crystal & symmetry & case & functional & remark & result \\
\hline
the asymmetric 27.8° grain boundary (2 -8 7)/(-10 4 1) (Σ13) in L12 Al3Lu & - & - & PBEsol + Landauer transport & the same calculation in r2SCAN missed its lab check on pure metals' clean boundaries; a lower structure may exist & RA 1.76 fΩ m²; average electron reflection coefficient, incident from the (2 $\bar{8}$ 7) grain 51.1 %; average electron reflection coefficient, incident from the ($\bar{1}$0 4 1) grain 51.7 %; G/A (Landauer) 0.2917 ×10¹⁵ S/m² \\
gas-phase reaction SnCl3Br → SnCl3 + Br & - & - & a collision-limit estimate on ωB97M-V//PBE0-D3(BJ) & not checked against measurements & log10 of the upper limit to the high-pressure-limit rate constant (s⁻¹) at 200 °C -14.7; log10 of the upper limit to the high-pressure-limit rate constant (s⁻¹) at 300 °C -9.2; log10 of the upper limit to the high-pressure-limit rate constant (s⁻¹) at 400 °C -5.3 \\
atomic Al adsorbed on Al-terminated γ-TiAl(110) & - & - & RPBE//rev-vdW-DF2 & the same calculation in rev-vdW-DF2 missed its lab check & formation energy relative to the Al bulk phase 0.30 eV \\
bixbyite In$_2$O$_3$ & Ia$\bar{3}$, cubic & C$_{\mathrm{O}}$-H$_{\mathrm{i}}$ associate, charge +1 & r2SCAN meta-GGA & - & q$_{Bader}$(O) for one atom 4.8 Å from the defect center -1.28 e \\
amorphous SiO$_2$ with 4.1 Si-CH$_3$ groups/nm² & - & C atom (in a molecule with no bond to the surface; bonded to 4 C) of intact adsorbed dicobalt hexacarbonyl tert-butylacetylene, coverage 0.69 per nm² & r²SCAN+rVV10 & one small patch, and a learned potential made the glass & shortest C–C bond length 1.50 Å; max. C-C bond distance 1.54 Å; z − z(top heavy atom of the adsorbate-free surface) 2.5 Å \\
AlN & P63mc & Mn on Al's site at the inversion domain boundary of the type IDB* on (10-10), charge -1 & PBEsol on r²SCAN geometries & not checked against measurements & segregation energy at the site closest to the fault plane (negative = bound) -0.037 eV; segregation energy at the lowest-energy site near the fault (negative = bound) -0.028 eV \\
the gas-phase dissociative ionization e⁻ + ZrF(NMe2)2 → Zr(NMe2)2⁺ + F + 2 e⁻ & - & - & PBE0-D3(BJ)//ωB97X-D3(BJ) & not checked against measurements & thermochemical threshold at 0 K 12.24 eV \\
Li–K pair (neutral atoms, isolated) & - & lowest electronic state found, spin-unrestricted & scalar-relativistic r²SCAN & - & S² expectation value at an internuclear distance of 0.25 Å 2.00; S² expectation value at an internuclear distance of 0.3 Å 2.00; S² expectation value at an internuclear distance of 0.35 Å 2.00; S² expectation value at an internuclear distance of 0.4 Å 2.00; S² expectation value at an internuclear distance of 0.45 Å 2.00; S² expectation value at an internuclear distance of 0.5 Å 2.00 \\
ion-pair production in the gas phase (e + BBr$_3$ → BBr$_2$⁺ + Br⁻ + e) & - & - & ωB97M-V//ωB97X-D3(BJ) & not checked against measurements & thermochemical threshold at 0 K 8.03 eV \\
amorphous InGaZnO$_4$ (a-InGaZnO$_4$) & - & O atom (bonded to 2 In and 1 Ga; 3.44 Å from the defect) at interstitial H (charge -1; as H on metal; nearest metals Ga at 1.6 Å, In at 2.1 Å, In at 2.7 Å, Zn at 3.3 Å and In at 3.4 Å) & LAK on r²SCAN geometries & such values missed their lab check; a learned potential made the glass; usually not the lowest form at this charge & C_Q(¹⁷O) 4.69 MHz \\
Σ3 (22-1)/(001)[1-10] asymmetric tilt grain boundary in fluorite CoSi2 & - & - & DFT (PBEsol) & not checked against measurements; may include another fault beside the boundary; a lower structure may exist; may not be converged & W$_{sep}$ 3.66 J/m² \\
β-Si$_3$N$_4$ & - & Cr$_{\mathrm{Si}}$ center, net spin 2 μB at charge 0 and 3 μB at charge -1 & r2SCAN meta-GGA & such energies were too low in their lab check & vertical emission energy for radiative electron capture at charge state 0 1.91 eV; optical ionization energy (vertical) for electron detrapping from charge -1 3.51 eV; vertical PL energy, valence band hole captured by the defect at q = -1 1.48 eV; vertical photoionisation energy for hole release from charge state 0 3.07 eV \\
Si-doped wurtzite AlN with Si on 6.25% of cation sites and charge-compensating vacancies on 2.08% of cation sites & - & (0001) film at +1% biaxial strain, one quasi-random Al44Si3N48 cell & DFT (PBEsol) & the same calculation in r2SCAN+rVV10 missed its lab check & electronic dielectric constant in the basal plane 4.59; ε$_∞$,∥ 4.79 \\
gas-phase dissociation Ru(EtCp)(CO) → Ru(EtCp) + CO & - & - & B2GP-PLYP-D3(BJ)//ωB97X-D3(BJ) & not checked against measurements & BDE(0 K) 2.54 eV \\
Si0.5Ge0.5(100)-(2×1), with one H on each dimer atom, then modified (H replaced by Cl: 6.5 per nm²) & - & recoil ejection of Cl from the surface, kick along the outward normal to the Cl atom, which has 1 Cl-Ge bond to the surface and is outermost, 1.22 nm² cell at 0 K, one trajectory after a recoil of 4.014 eV & r²SCAN molecular dynamics & - & perpendicular kinetic energy E$_⊥$ of Cl at 13.19 fs 3.00 eV; perpendicular kinetic energy E$_⊥$ of Cl at 25.17 fs 2.04 eV; perpendicular kinetic energy E$_⊥$ of Cl at 43.24 fs 1.15 eV; perpendicular kinetic energy E$_⊥$ of Cl at 66.26 fs 0.68 eV; perpendicular kinetic energy E$_⊥$ of Cl at 94.08 fs 0.45 eV \\
Si dangling bond (backed by three N) with added O near the interface of SiO2 on Si3N4 & - & 2.0 Å into the amorphous Si3N4 from interface 1 & HSE06 hybrid DFT & one site in one model; a lower structure may be missing; the defect moves or rebonds away from this site; this method missed its lab check & ε(0/-1) − E$_{VBM}$, a-Si$_3$N$_4$ 1.05 eV \\
cation–anion codoped Pca2₁ Hf$_{0.5}$Zr$_{0.5}$O$_2$ (Ga on 6.25% of cation sites, F on 3.12% of anion sites) & - & stress-free, one quasi-random Hf15Zr15Ga2O62F2 cell, uniform polarization reversal with the polar and spacer layers swapping roles & HSE06 on r²SCAN+rVV10 geometries & another path to the same state is lower & calculated band gap E$_g$ (at the transition state) 6.2 eV \\
MeCHO adsorbed on 4H-SiC(0001), with one OH on each top Si atom & - & coverage 1.02 per nm², intact & r²SCAN+rVV10 & an idealized termination & adsorbate charge state from Bader charge analysis (net charge, electron gain negative) 0.02 e; vacuum level shift ΔE$_{vac}$ due to adsorption -0.41 eV \\
SiHF$_2$-H oxidation at the Si-H bond (oxidant: HO$_2$⁻, solvent: water) & - & 3 further explicit waters, etchant at 1 mol/L, multistep oxidation & r²SCAN-D4/SMD//B3LYP-D4 & this method missed its lab check; the change with temperature is unreliable & log10 of the Eyring rate constant per bond (s⁻¹) at 80 °C and 1 M etchant 1.4 \\
GaN & - & Li$_{\mathrm{Ga}}$ center, charge -2, atom: Ga with 4 N at 1.88 to 1.98 Å, 3.1 Å from the defect & HSE06 ΔSCF on r²SCAN geometries & such values missed their lab check, which had only other elements & Ga 2p XPS chemical shift relative to the defect-free host -0.98 eV \\
amorphous In-Ga-Zn oxide (In:Ga:Zn = 2:2:1) & - & O atom (bonded to 1 In, 1 Ga and 1 Zn; 3.88 Å from the defect) at interstitial H (charge +1; as a hydroxyl; nearest metals Ga at 2.4 Å, Zn at 2.6 Å, In at 2.7 Å, Ga at 2.8 Å and In at 2.9 Å) & HSE06 on r²SCAN geometries & such values missed their lab check; a learned potential made the glass & C_Q(¹⁷O) 4.97 MHz \\
monoclinic (P21/c) ZrO2 with Y on 3.12% of the cation sites, Ga on 3.12% of the cation sites and compensating vacancies on 1.56% of the O sites & - & stress-free, one quasi-random Zr30YGaO63 cell & HSE06 hybrid DFT & - & mean static k value at fixed strain 19.2; lowest principal static κ at fixed strain 16.8; middle eigenvalue of the static dielectric tensor at fixed strain 19.6; greatest principal value of the static relative permittivity tensor at zero strain change 21.0 \\
one W atom on free-standing monolayer 1T-PtSe2 with one Pt vacancy & - & where it lands from above, in a periodic sheet of 47 atoms & HSE06+rVV10 on r²SCAN+rVV10 geometries & - & HOMO level, with the atom-side vacuum level as zero -5.70 eV; E$_{LUMO}$ vs. vacuum level on the side with the atom -4.36 eV \\
N occupying the oxygen site in amorphous 1:1:2 In-Ga-Zn oxide & - & at an O site originally bonded to Ga at 1.92 Å, Zn at 1.94 Å, Zn at 2.03 Å, In at 2.20 Å & HSE06 hybrid DFT & a learned potential made the glass; not checked against measurements, and a related check on crystals missed; one site in one model & reaction energy E$_r$ for occupying the vacant O site from ½N$_2$ (charge state going from 0 to -1, electron chemical potential at the CBM, negative if downhill) 0.03 eV; reaction energy E$_r$ for occupying the vacant O site from ½N$_2$ (charge state going from +2 to -1, electron chemical potential at the CBM, negative if downhill) 0.04 eV \\